Zr4In2N (0 0 1) in #141, 13.8 Å film / r2SCAN / work function 3.88 eV
Hf5Zr2N2 (0 1 0) in #12, 4.4 Å film / r²SCAN+SOC / work function 3.42 eV